compound, symmetry, case, theory, result, lab value
SrLaZnTaO6, "P21, no. 4", -, DFT-HSE06, mean atomic volume 12.8 Å^3/atom, -
SiC (silicon carbide), "Pbam, no. 55", (100) surface, DFT-r2SCAN, E_surf 3.42 J m⁻², SiC (phase not stated): mean surface energy 2.8 J/m² (ceramic)
ZrSeS, "Imma, no. 74", -, r2SCAN+rVV10, ρ 4.53 g/cc; ΔE vs. competing phases 11 meV/atom; cohesive energy Ec 5.57 eV per atom, -
BaNb2O6 (barium metaniobate), "P-31m, no. 162", -, DFT-r2SCAN, compression modulus 94 GPa, -
Si4O7, P32, -, DFT-HSE06, magnetization M 0.00 Bohr magnetons per atom, -
TiW2O6, P21/c, (010) surface, DFT-r2SCAN, E_surf 2.03 J m⁻², -
Sr2Ca5Zn2As2Se6, "P-3m1, no. 164", "neutral Se vacancy defect (VSe), selenium-rich environment", r2SCAN+rVV10, E_form 5.18 eV, -
PbBe3O4, "P-62c, no. 190", (10-10) surface, DFT-r2SCAN, E_surf 0.51 J m⁻², -